4H-SiC, Os_{Si} center, 4H polytype, charge -1, spin 1/2, on the hexagonal site of Si, about Cs symmetry, nucleus: Os with 4 C at 2.00 to 2.06 Å, part of the defect and with the most spin
functional: DFT-HSE06
remark: transition-metal guests' couplings missed their lab check; much of the isotropic part may be the PAW potential's error; the PAW potential made test molecules' isotropic parts too large; the orbital term is left out, and may be large; the isotropic part lacks core polarization; in a test radical the isotropic part was over 25% off the all-electron value
¹⁸⁹Os A-tensor principal component of least magnitude: 92.2 MHz
intermediate-magnitude principal value of the ¹⁸⁹Os hyperfine tensor: -141 MHz
principal ¹⁸⁹Os hyperfine coupling constant of largest magnitude: -168 MHz